{"compound": "Sc2GaN3", "space_group": "P63/mmc", "method": "DFT (PBEsol)", "volume [Å³/atom]": 12.4}
{"compound": "Al1 La2 Pb2 Pt1", "space_group": "Imm2", "method": "DFT (PBE)", "volume [Å³/atom]": 28.1}
{"compound": "In1 N3 Sc1 Y1", "space_group": "C2/m", "method": "PET-OMat-S (machine-learned potential)", "volume [Å³/atom]": 13.2}
{"compound": "Br1 P1 Pd2 Sb2", "space_group": "P21", "method": "WC", "density of states within about 0.4 eV of the Fermi level [states/eV per atom]": 0.349}
{"compound": "TaNbN2", "space_group": "P3m1", "method": "DFT (PBE)", "density of states within about 0.2 eV of the Fermi level [states/eV per atom]": 0.255, "mean Fermi velocity [10⁵ m/s]": 3.249}
{"compound": "cubic cesium lead fluoride", "system": "ε_biax = -0.75% in the (001) plane", "method": "rSCAN", "calculated band gap [eV]": 3.27}
{"compound": "Ag3 As1 O3", "space_group": "R3c", "system": "ε_biax = -2% in the (0001) plane", "method": "SevenNet-0 (machine-learned potential)", "volume [Å³/atom]": 14.2}
{"compound": "Al3 N7 Sc4", "space_group": "R-3m", "system": "ε_biax = -3% in the (0001) plane", "method": "PET-MAD-S 1.6 (machine-learned potential)", "energy relative to the unstrained cell [meV/atom]": 32.71, "mean in-plane stress, positive in tension [GPa]": -18.55}